{"formula": "MnV₂O₅", "sg": "Cmcm, No. 63", "xc": "HSE06", "calculated band gap [eV]": 3.50}
{"formula": "(102) NbNiAs₂ surface", "sg": "Pnma, No. 62", "case": "no spin", "xc": "r²SCAN", "surface energy [J/m²]": 1.33}
{"formula": "HfTi₄N₄", "sg": "I4/m, No. 87", "xc": "the Boltzmann equation for a metal (r2SCAN, scaled by Ziman's formula, with PBEsol's spin-orbit correction)", "phonon-limited resistivity at 77 K by Ziman's formula in r2SCAN, with any correction for spin-orbit coupling [μΩ cm]": 3.34}
{"formula": "Ti₄SnSe₈", "sg": "R3̄m, No. 166", "xc": "r2SCAN+rVV10, with independent particles", "film's extinction coefficient k at 365 nm": 1.51, "film's refractive index n at 365 nm": 2.99}
{"formula": "YAlSe3", "sg": "P21/c", "xc": "HSE06", "calculated least direct gap [eV]": 2.69, "calculated band gap with spin-orbit coupling [eV]": 2.61, "density [g/cm³]": 4.23, "energy above competing phases [meV/atom]": 59}
{"formula": "Tb₂Fe₃Al", "sg": "R3̄m, No. 166", "xc": "r²SCAN", "bulk modulus [GPa]": 85}
{"formula": "(211) MnBe₃ surface", "sg": "P4/mmm, No. 123", "xc": "r²SCAN", "surface energy [J/m²]": 2.73}
{"formula": "Ni3PtSi4", "sg": "P21/m", "xc": "r²SCAN", "product of λ and the phonons' mean square energy [meV²]": 195, "logarithmic mean energy of the phonons that couple in r2SCAN [meV]": 20.3}